When a substitutional titanium impurity at the hafnium site (Ti_Hf) in HfO2 (Pca2_1) (charge +1, spin 1/2, about C1 symmetry, nucleus: O with 1 Ti at 1.89 Å and 2 Hf at 2.22 to 2.52 Å, 2.29 Å from the atom with the most spin) is calculated with DFT-HSE06 (remark: a lower, rearranged state exists; the electron may be partly the host's own), the isotropic ¹⁷O hyperfine coupling a is -44.4 MHz, the axial ¹⁷O hyperfine coupling b (A∥ = a + 2b) is -59.8 MHz, the quadrupole coupling eQVzz/h of ¹⁷O is -5.75 MHz, the field-gradient asymmetry η is 0.56, the net spin on the atom (in its Voronoi cell) is 0.375 electrons and the net s spin on the atom (in its PAW sphere) is 0.008 electrons. We ran DD-PBE0 on HSE06 geometries on a substitutional palladium impurity at the aluminum site (Pd_Al) in α-Al2O3 (R-3c) (charge -2, spin 1/2, about C1 symmetry, nucleus: O with 3 Al at 1.77 to 1.86 Å and 1 Pd at 2.10 Å, 2.1 Å from the atom with the most spin) and found that its isotropic ¹⁷O hyperfine coupling a is -17.5 MHz, its axial ¹⁷O hyperfine coupling b (A∥ = a + 2b) is -5.54 MHz and its net spin on the atom (in its Voronoi cell) is 0.028 electrons. We ran PBEsol on HSE06 geometries on a pair made of a substitutional niobium impurity at the zirconium site and a substitutional scandium impurity at the zirconium site (Nb_Zr–Sc_Zr) in monoclinic ZrO2 (P2_1/c) (charge -1, spin 1/2, about C1 symmetry, nucleus: O with 1 Nb at 1.96 Å, 1 Sc at 2.11 Å and 1 Zr at 2.12 Å, 1.96 Å from the atom with the most spin) and found that its isotropic ¹⁷O hyperfine coupling a is 3.95 MHz, its axial ¹⁷O hyperfine coupling b (A∥ = a + 2b) is -4.00 MHz, its quadrupole coupling eQVzz/h of ¹⁷O is 1.62 MHz and its net spin on the atom (in its Voronoi cell) is 0.028 electrons.